| Crystal | Space group | System | Theory | Ionization energy [eV] |
|---|---|---|---|---|
| CaNiO3 | #63 | (130) face, ISPIN = 1 | r2SCAN | 4.55 |
| Li2W4O8I3Br7 | P-1 | (100) surface | r2SCAN+rVV10 | 6.26 |
| AlAsO4 | I41md | (100) surface | r2SCAN | 8.13 |
| LiBiSe2 | #166 | (10-14) face | r2SCAN+rVV10 | 4.98 |
| Tl2Sb2O(PO4)2 | #2 | (110) face | r2SCAN | 5.67 |
| BaLaGaO4 | #19 | (101) face | r2SCAN | 5.03 |
| MgNiO2 | #129 | (001) face | r2SCAN+U | 4.75 |
| Zn3Si2O7 | #20 | (310) face | r2SCAN | 7.46 |
| wurtzite-derived Zn3MoN4 | - | (010) face | r2SCAN | 5.54 |
| SrSeF | #12 | (001) face | r2SCAN+U | 6.15 |
| Bi2O2Te | #139 | (112) face | r2SCAN+rVV10 | 4.75 |
| BeGa2O4 | #82 | (110) face | r2SCAN | 7.23 |
| Ac2Be2O5 | C2/c | (11-1) surface | r2SCAN | 4.64 |
| Ga2Ge2S7 | #36 | (110) face | r2SCAN | 6.54 |
| ordered Mg0.5Zn0.5S | #115 | (112) face | r2SCAN | 6.50 |
| SnMoO4 | #52 | (101) face | r2SCAN | 5.78 |
| Ca3Bi2Te6 | #166 | (0001) face | r2SCAN+rVV10 | 5.83 |
| Cs2RbGaOS2 | #14 | (11-1) face | r2SCAN | 3.50 |
| Si16BC14N | #111 | (001) face | r2SCAN | 5.40 |
| LiCu2VO4 | #31 | (110) face | r2SCAN | 4.28 |
| Na2VTe2 | #166 | (0001) face | r2SCAN+rVV10 | 1.92 |
| PbS2 | #205 | (100) face | r2SCAN+rVV10 | 4.53 |
| CaTeO3 | Pnma | (001) surface | r2SCAN | 6.04 |
| rock salt MgSe | - | (100) face | r2SCAN+rVV10 | 5.53 |